Calculated properties

When tetragonal intermetallic Ba2Ru2Ga5 (P4/mmm) is calculated with DFT-r2SCAN, the absorption of a small sphere in water (400 to 700 nm) is 12 μm²/μm³ and the absorption of a small sphere in water (700 to 1350 nm) is 6.1 μm²/μm³.

When monoclinic calcium copper tantalum oxide (Ca2CuTaO6) (P21/m) is calculated with DFT-r2SCAN, the absorption of a small sphere in water (400 to 700 nm) is 16 μm²/μm³ and the absorption of a small sphere in water (700 to 1350 nm) is 6.7 μm²/μm³.

When tetragonal strontium yttrium rhodium antimonide (Sr2YRh4Sb3) (P-4m2) is calculated with DFT-r2SCAN, the absorption of a small sphere in water (400 to 700 nm) is 17 μm²/μm³ and the absorption of a small sphere in water (700 to 1350 nm) is 7.4 μm²/μm³.

When SrYSi3 (Cmcm) is calculated with DFT-r2SCAN, the absorption of a small sphere in water (400 to 700 nm) is 19 μm²/μm³ and the absorption of a small sphere in water (700 to 1350 nm) is 5.3 μm²/μm³.

When tetragonal intermetallic FeRhCu2 (I-4m2) is calculated with DFT-r2SCAN, the absorption of a small sphere in water (400 to 700 nm) is 12 μm²/μm³ and the absorption of a small sphere in water (700 to 1350 nm) is 4.1 μm²/μm³.

When Zr3Ir2PdZn3 (P-62m) is calculated with DFT-r2SCAN, the absorption of a small sphere in water (400 to 700 nm) is 14 μm²/μm³ and the absorption of a small sphere in water (700 to 1350 nm) is 5.7 μm²/μm³.

We ran DFT-r2SCAN on tetragonal zirconium palladium germanide (Zr2Pd9Ge) (P4/mmm) and found that its absorption of a small sphere in water (400 to 700 nm) is 9.5 μm²/μm³ and its absorption of a small sphere in water (700 to 1350 nm) is 2.8 μm²/μm³.

When orthorhombic iron silicide (Fe5Si) (Cmmm) is calculated with DFT-r2SCAN, the absorption of a small sphere in water (400 to 700 nm) is 16 μm²/μm³ and the absorption of a small sphere in water (700 to 1350 nm) is 5.3 μm²/μm³.